DFT results

With PET-OMAD-S (machine-learned potential), we obtain for the Ru₅Pt (112̄0) surface (#187) (5.4 Å film) a surface formation energy of 3.3 J m⁻². With r²SCAN, we obtain for the IrPtNi₂Al₄ (100) surface (#107) (8.1 Å film) a surface formation energy of 1.7 J m⁻². With LDA, we obtain for the LaIrSbO (101) surface (#129) (7.6 Å film) (remark: doubtful: it includes the strain energy of another functional's geometry) a surface formation energy of 1.2 J m⁻². With HSE06, we obtain for the TaRh (001) surface (#10) (18.1 Å film) (remark: doubtful: it includes the strain energy of another functional's geometry) a surface formation energy of 2.4 J m⁻². Calculations on the (010) surface of Sc3TeSe (P21/m) (3.9 Å film) with LDA (remark: doubtful: it includes the strain energy of another functional's geometry) yield a surface formation energy of 1.1 J m⁻². With GGA-PBEsol, we obtain for the Fe₃Ge₂ (101̄1) surface (#166) (16.7 Å film) a surface formation energy of 1.7 J m⁻². With r2SCAN+D3(BJ), we obtain for the (101) surface of CaCu4Zn4 (I4/m) (11.4 Å film) a surface formation energy of 1.6 J m⁻². With HSE06, we obtain for the MnFe₇ (100) surface (#139) (9.9 Å film) (remark: doubtful: it includes the strain energy of another functional's geometry) a surface formation energy of 2.0 J m⁻². With HSE06, we obtain for the CaYSeS (112̄0) surface (#160) (5.9 Å film) (remark: doubtful: it includes the strain energy of another functional's geometry) a surface formation energy of 1.0 J m⁻². Calculations on the RhPdAs (100) surface (#129) (3.9 Å film) with GGA-PBEsol yield a surface formation energy of 1.4 J m⁻². Calculations on the Y₅AuSe₄ (100) surface (#87) (13.6 Å film) with r²SCAN yield a surface formation energy of 1.0 J m⁻². With GGA-PBEsol, we obtain for the B19 TiAu martensite (100) surface (13.8 Å film) a surface formation energy of 1.8 J m⁻². Calculations on the (100) surface of PtPd6Au2 (C2/m) (12.5 Å film) with r²SCAN yield a surface formation energy of 1.6 J m⁻². With GGA-PBEsol, we obtain for the (010) surface of Cd3HgS3Se (Cm) (8.4 Å film) a surface formation energy of 0.3 J m⁻². With SG4, we obtain for the NiBi₄ (100) surface (#125) (9.7 Å film) (remark: doubtful: it includes the strain energy of another functional's geometry) a surface formation energy of 0.5 J m⁻². With HSE06, we obtain for the (11-20) surface of ScInSe2 (R-3m) (9.6 Å film) a surface formation energy of 0.6 J m⁻². Calculations on the AgZn₂BO₄ (100) surface (#121) (9.5 Å film) with MACE-MPA-0 (machine-learned potential) yield a surface formation energy of 1.1 J m⁻². Calculations on the (110) surface of NbRu5Si4 (P4/mmm) (8.2 Å film) with r²SCAN yield a surface formation energy of 2.1 J m⁻². With HSE06, we obtain for the ordered CdSe₀.₅Te₀.₅ (010) surface (#8) (11.1 Å film) a surface formation energy of 0.2 J m⁻². Calculations on the (111) surface of MnIr3 (Pm-3m) (4.4 Å film) with MACE-MPA-0 (machine-learned potential) yield a surface formation energy of 2.4 J m⁻². Calculations on the RhAg₂Zn₅ (100) surface (#139) (9.8 Å film) with LDA (remark: doubtful: it includes the strain energy of another functional's geometry) yield a surface formation energy of 1.8 J m⁻². With r2SCAN+rVV10, we obtain for the NiAgZn₄ (100) surface (#12) (12.9 Å film) a surface formation energy of 1.3 J m⁻². With HSE06, we obtain for the Ba₂Bi₂O₂Te₃ (010) surface (#12) (4.3 Å film) (remark: doubtful: it includes the strain energy of another functional's geometry) a surface formation energy of 0.3 J m⁻². With MACE-MPA-0 (machine-learned potential), we obtain for the Ta₂Nb (100) surface (#139) (11.5 Å film) a surface formation energy of 2.4 J m⁻².